At the DFT (PBEsol) level, the step along [011] on the (100) surface of TiN in Fm-3m (unreconstructed, one layer high, from the vicinal (9 -1 1) surface with terraces 13.4 Å wide, second lowest-energy edge termination in PBEsol at midway chemical potentials, whose least coordinated atom is Ti with 3 neighbours, with 0.5 fewer N atoms per period than the crystal and its terraces would have, mean over the Ti atoms with 5 neighbours within 2.53 Å) shows an outward displacement from the bulk site (normal to the vicinal surface) of -0.10 Å, a mean change in its bond lengths from the bulk of -1.1 % and a centre of its occupied d states (relative to the Fermi level) of -3.46 eV. At the PBEsol on HSE06 geometries level, a P dopant on a N site (P_N) in AlN (aluminum nitride) (charge +3, spin 1/2, about C1 symmetry, nucleus: Al with 3 N at 1.83 to 1.86 Å and 1 P at 2.49 Å, 2.49 Å from the atom with the most spin) (remark: a lower, rearranged state exists) shows a quadrupole coupling eQVzz/h of ²⁷Al of 19.2 MHz and a net spin on the atom (in its Voronoi cell) of 0.050 electrons. According to RPBE, the exchange of a solute Ni atom with a neighboring Ag vacancy in cubic Ag (elemental silver) in Fm-3m (2.9 Å jump with fractional vector 0, 0.5, 0.5) (remark: not checked against measurements; not relaxed in its magnetic state) has an energy barrier of 0.71 eV. According to DFT (r2SCAN), an As dopant on a Be site (As_Be) in wurtzite beryllia has a distance from the As atom to its nearest neighbour, O (charge +3) of 1.69 Å, a displacement of the As atom from the lattice site (charge +3) of 0.03 Å, a distance from the As atom to its nearest neighbour, O (charge +2) of 1.83 Å, a displacement of the As atom from the lattice site (charge +2) of 0.06 Å, a distance from the As atom to its nearest neighbour, O (charge +1) of 1.92 Å and a displacement of the As atom from the lattice site (charge +1) of 0.05 Å. According to HSE06 on r²SCAN geometries, an O atom (bonded to 3 In; 2.49 Å from the defect) at interstitial H (charge -1; as H on metal; nearest metals In at 2.0 Å, In at 2.0 Å, In at 2.6 Å, In at 2.8 Å and In at 3.4 Å) in In2O3 (amorphous) (remark: such values missed their lab check; a learned potential made the glass; usually not the lowest form at this charge) has a quadrupole coupling C_Q of ¹⁷O of 6.79 MHz. At the ωB97M-V//ωB97X-D3(BJ) level, ZrCl2I⁻ formation by electron attachment to gas-phase ZrCl3I with loss of a neutral chlorine atom (remark: not checked against measurements; a ground state's spin is unsure) shows a thermochemical threshold energy at 0 K of 3.23 eV. According to RPBE//r²SCAN+rVV10, Si(100)-(2×1):H (one H on each dimer atom) with 6.8 H per nm² replaced by F (1.18 nm² cell) (remark: r2SCAN+rVV10 missed its lab check on level shifts) has a shift of the vacuum level from the unmodified surface (against the potential deep in the slab) of 1.51 eV. At the PBEsol on HSE06 geometries level, a pair made of a N dopant on an O site and an Al dopant on a Si site (N_O–Al_Si) in α-quartz silicon dioxide in P3221 (charge +1, spin 1/2, about C1 symmetry, nucleus: Si with 3 O at 1.59 to 1.63 Å and 1 N at 1.82 Å, 1.82 Å from the atom with the most spin) (remark: the isotropic part lacks core polarization) shows an isotropic ²⁹Si hyperfine coupling a of 15.4 MHz and an axial ²⁹Si hyperfine coupling b (A∥ = a + 2b) of -1.16 MHz.